Computed values

Formula  Symmetry  Case  Theory  Remark  Result  experiment
PtAu$_4$Ag intermetallic  Cmmm, no. 65  neutral Au-on-Pt antisite, 36-atom cell, from the pure elements  PBEsol  -  formation energy -0.17 eV  -
W$_5$Ag intermetallic  -  (010)-oriented film, about 14 Å thick ({100} on the underlying cubic axes), with Ta for the outermost W  HSE06  -  calculated band gap 0.00 eV  -
La$_5$Ge$_2$Te  Fmmm, no. 69  neutral Ge-on-Te antisite, 32-atom cell  PBEsol  -  density of states within about 0.4 eV of the Fermi level 1.146 states/eV per atom  -
AgBiOSe  P4/nmm, no. 129  neutral Se vacancy, 32-atom cell, from the pure elements  PET-OMat-S (machine-learned potential)  -  formation energy 1.51 eV  -
AlB$_3$N$_4$  R3m, no. 160  (11$\bar{2}$0) surface, 5.4 Å film  HSE06  -  electron affinity 1.83 eV  -
Pb$_6$S$_2$Se$_3$Te  Pm, no. 6  Ag-on-Pb substitution (site 5 of 6), 1 in 12  MS2  -  calculated widest gap near the Fermi level 0.504 eV; calculated gap between filled and empty levels 0.000 eV  -
LiAgSO$_4$  I$\bar{4}$, no. 82  (100) surface, 5.1 Å film  WC  -  electron affinity 3.49 eV  -
ZnO (zinc oxide)  R3m, no. 160  N-on-O substitution (site 3 of 4), 6.25% N  r2SCAN  -  lattice constant a 3.218 Å; lattice constant c 31.55 Å; mean distance from the doped site to its 4 nearest neighbours 1.932 Å; change in volume per atom -0.114 %  -
Hf$_5$Rh$_4$Cu intermetallic  P4/mmm, no. 123  -  PBEsol  -  lowest optical phonon at the zone centre (negative if imaginary) 40.98 cm⁻¹  -
RbCaVCl$_6$ (rubidium calcium vanadium chloride)  P312, no. 149  neutral native Ca interstitial, 27-atom cell, from the pure elements  TM  doubtful: it includes the strain energy of another functional's geometry  formation energy -4.55 eV  -
SbTaO$_4$  Cmc2$_1$, no. 36  -  HSE06  -  calculated band gap 3.82 eV  SbTaO4 (phase not stated): band gap = 3.7 eV (powder)
Os2O2Br3Cl  C2  -  MACE-MPA-0 (machine-learned potential)  doubtful: it includes the strain energy of another functional's geometry  energy of mixing from OsOCl2 and OsOBr2 in the Immm structure -2.201 meV/atom  -